DFT results

r²SCAN gives an O atom (bonded to 1 In and 3 Zn; 3.95 Å from the defect) at interstitial H (charge +1; as a hydroxyl; nearest metals Zn at 2.5 Å, In at 2.6 Å, Zn at 2.6 Å, Zn at 2.6 Å and In at 3.0 Å) in a-InZnO (In:Zn = 1:2) (remark: not checked against measurements; a learned potential made the glass; includes a lasting rearrangement of the glass; without the cell's charged background, about 0.2 eV higher per unit of positive charge; with the core hole its sign may differ) an O 1s binding energy shift without final-state effects, relative to the O average in the defect-free film of 0.09 eV and an initial-state O 1s core-level binding energy shift relative to the same atom in the defect-free structure of 0.12 eV.
DD-PBE0 on HSE06 geometries predicts that the vacancy–tungsten complex (VO–WHf) in baddeleyite-type hafnium(IV) oxide (charge 0, spin 1, on the O site with 4 Hf at a mean 2.20 Å, about C1 symmetry, nucleus: Hf with 7 O at 2.04 to 2.25 Å, 3.4 Å from the atom with the most spin) (remark: hardly checked against measurements for such a metal; the isotropic part lacks core polarization) has a ¹⁷⁷Hf isotropic hyperfine parameter a_iso of 11.7 MHz and an axial part (A∥ − A_iso)/2 of the ¹⁷⁷Hf hyperfine tensor of 0.32 MHz.
RPBE//rev-vdW-DF2 gives Zn(C2H5)2/Ir(111) precovered with hfac at a density of 1.9 nm⁻² (1.61 nm² cell, hfac: hexafluoroacetylacetonate) (remark: the same calculation in rev-vdW-DF2 missed its lab check on clean surfaces; an adsorbed state may be short-lived; it may split as it lands; the clean surface's cell may differ in width) a ΔE_ads relative to the clean surface (positive = weaker adsorption) of 0.97 eV.
r2SCAN ΔSCF on r2SCAN+rVV10 geometries gives an O atom (bonded to O and Ga of the surface; accepting an H bond from O) of reacted atomic O (turned into HO2 (with OH from the slab, on Ga)) on hydroxyl-covered β-Ga2O3(010) slab with 5.8 terminal and 5.8 bridging OH per nm² of surface (coverage = 0.73/nm2) (remark: its lab check passed, but had no case like this; other products may be lower) an O 1s CLS in the initial-state approximation, relative to the substrate peak of 1.05 eV.
GGA-PBEsol gives magnesium hopping between interstitial positions in zinc blende ZnS (path: the lowest for long-range travel, charge +2) (remark: not checked against measurements) an activation barrier for hopping of 0.84 eV.
transition-state theory on r2SCAN+rVV10 gives the reaction SiH2(NHtBu)2 → SiH2(NHtBu)* + NHtBu* (dissociative adsorption) on bare α-Al2O3(0001) (1.37 nm² cell) (remark: this method missed its lab check on barriers) a decadic logarithm of the unimolecular rate constant (s⁻¹) for reaction of the adsorbed complex at 100 °C of 4.0, a decadic logarithm of the unimolecular rate constant (s⁻¹) for reaction of the adsorbed complex at 200 °C of 6.0, a decadic logarithm of the unimolecular rate constant (s⁻¹) for reaction of the adsorbed complex at 300 °C of 7.3 and a decadic logarithm of the unimolecular rate constant (s⁻¹) for reaction of the adsorbed complex at 400 °C of 8.2.
PBEsol + non-self-consistent spin-orbit coupling on rescaled r2SCAN geometries predicts that a freestanding (0001) thin film (t = 1.96 nm) of tantalum heminitride (Ta2N) (P-3m1, #164) (12 atomic planes, Ta termination top and bottom, bulk-truncated d_12(Ta–N) = 1.26 Å, 300 K, I ∥ [11-20]) (remark: not checked against measurements) has a ballistic conductance per unit width at E − E_F = -0.2 eV of 15.8 G₀/nm, a ballistic conductance per unit width at E − E_F = -0.1 eV of 15.2 G₀/nm, a ballistic conductance per unit width at E − E_F = +0.1 eV of 14.3 G₀/nm and a ballistic conductance per unit width at E − E_F = +0.2 eV of 14.6 G₀/nm.
HSE06 on r2SCAN geometries predicts that an O atom (bonded to 1 Ga and 3 Zn; 3.65 Å from the defect) at an O vacancy with one H 2.2 Å away (charge -1; as H on metal; the missing O was bonded to 1 Ga and 3 Zn; the metals nearest to the vacant site are Zn at 1.5 Å, Zn at 1.9 Å, Zn at 2.1 Å, Ga at 2.3 Å and Ga at 3.4 Å) in a-GaZnO (Ga:Zn = 1:1) (remark: such values missed their lab check; a learned potential made the glass; the structure isn't a minimum in HSE06; metals trap two of the electrons) has a nuclear quadrupole coupling constant C_Q of ¹⁷O of 3.15 MHz.
r2SCAN with a full core hole gives an O atom (neighbours Ga at 1.85 Å (which has 4 O), Ga at 1.94 Å (4 O), In at 2.14 Å (5 O)) in In-Ga-Zn oxide (amorphous, 1:4:1 metal atomic ratio) (no defects, quench #6, broadening = 1 eV, energy calibrated to expt. ZnO peak) (remark: not checked against measurements; a learned potential made the glass) an O K-edge absorption cross section at the 1st of 3 peaks of 1.19 Mb, an O K-edge absorption cross section at the 2nd of 3 peaks of 1.00 Mb and a σ_peak (O K-edge XAS, peak 3 of 3) of 0.38 Mb.
r2SCAN+rVV10 gives the reaction O-Ni(C5H5)* + H2S → O-Ni(SH)* + CpH (co-reactant's ligand exchange; following O-H* + NiCp2 → O-Ni(C5H5)* + CpH; the grafted Ni is bonded to one O of the surface) on hydroxylated α-cristobalite SiO2(101) with 4.9 single silanols per nm² (1.63 nm² surface cell) a zero-point energy correction to the activation energy from the adsorbed state of -0.04 eV, a zero-point energy correction to the transition-state energy relative to the separated reactants of 0.06 eV, a zero-point energy correction to the adsorption energy before reaction of 0.09 eV and a zero-point correction to ΔE_rxn, from the separated reactants to the separated products of 0.08 eV.
GGA-PBEsol predicts that a Ruddlesden-Popper Sr5Ti4O13 supercell (2 f.u.) containing 1 La on the Sr sublattice and 1 Sc on the Ti sublattice (lowest-energy configuration found, zero stress, SG P1, ideal RP-cell axes a ≤ b) (remark: the same calculation in r2SCAN+rVV10 missed its lab check; the cell is polar, so this may be a frozen ferroelectric's response) has a frequency of the soft mode polarized along a of 89 1/cm, a wavenumber of the soft transverse optical phonon polarised along b of 100 1/cm, a soft-mode frequency ω_s in the c direction of 286 1/cm, a relative contribution of the soft mode to the lattice dielectric constant along a of 0.15, a soft-mode fraction of the ionic dielectric constant along b of 0.12 and a fractional soft-mode contribution to ε_ion along c of 0.22.
ωB97M-V//ωB97X-D3(BJ) predicts that the gas-phase ligand exchange Nb(CH3)3Cl2 + Zn(C2H5)2 → Nb(C2H5)(CH3)2Cl2 + Zn(C2H5)(CH3) (remark: not checked against measurements) has a ΔH_r(T = 298 K) of -16.8 kJ/mol, a Gibbs free energy change for the reaction at 100 °C and 1 bar of -21.6 kJ/mol, a Gibbs free energy change for the reaction at 200 °C and 1 bar of -22.9 kJ/mol, a Gibbs free energy change for the reaction at 300 °C and 1 bar of -24.2 kJ/mol and a Gibbs free energy change for the reaction at 400 °C and 1 bar of -25.6 kJ/mol.
r2SCAN ΔSCF gives an O atom (of a hydroxyl; neighbours Ga at 1.91 Å (which has 4 O), Ga at 2.27 Å (6 O), In at 2.59 Å (6 O); H at 0.994 Å; 0.99 Å from the defect) at an O vacancy holding two H (charge +2; as one H on metal and a hydroxyl; the missing O was bonded to 2 In and 1 Ga; nearest metals Ga at 1.9 Å, In at 2.3 Å, In at 2.4 Å, In at 3.4 Å and Ga at 3.5 Å) in amorphous In-Ga oxide (In:Ga = 1:2) (remark: a learned potential made the glass; includes a lasting rearrangement of the glass; without the cell's charged background, about 0.2 eV higher per unit of positive charge) a XPS chemical shift ΔE_b of the O 1s level relative to its mean in the defect-free film of 1.10 eV.
r²SCAN predicts that an O atom (bonded to 2 In and 2 Ga; to 1 In and 2 Ga without the defect; 3.38 Å from the defect) at interstitial H (charge -1; as a hydroxyl; nearest metals Zn at 2.5 Å, In at 2.6 Å, In at 2.6 Å, Ga at 2.6 Å and In at 2.9 Å) in amorphous In-Ga-Zn oxide (In:Ga:Zn = 3:1:1) (remark: not checked against measurements; a learned potential made the glass; metals trap two of the electrons, and in HSE06 such forms are almost never as stable as charge +1; includes a lasting rearrangement of the glass; without the cell's charged background, about 0.2 eV higher per unit of positive charge; with the core hole its sign may differ) has an O 1s binding energy shift without final-state effects, relative to the O average in the defect-free film of 0.02 eV and an initial-state O 1s core-level binding energy shift relative to the same atom in the defect-free structure of -0.01 eV.
PBEsol ΔSCF on r2SCAN geometries predicts that the silicon–hafnium complex (SiGe–HfGe) in hexagonal germanium(IV) oxide (charge 0, atom: Hf with 4 O at 1.94 Å, part of the defect) (remark: such values missed their lab check, which had only other elements; the frozen core may make Hf's shifts 10 to 20% too large) has a Hf 4f binding energy minus that of hafnium substituting for germanium in charge state 0 of 0.05 eV.
r2SCAN ΔSCF gives the vacancy–yttrium complex (VN–YAl) in w-aluminium nitride (charge +3, atom: N with 3 Al at 1.87 to 1.88 Å and 1 Y at 2.14 Å, 2.1 Å from the defect) (remark: such values missed their lab check) a N 1s BE shift vs. pristine crystal of 0.82 eV, a N 1s initial-state CLS vs. defect-free bulk of 1.04 eV and a core-hole screening component of the nitrogen 1s XPS chemical shift vs. the defect-free crystal of -0.22 eV.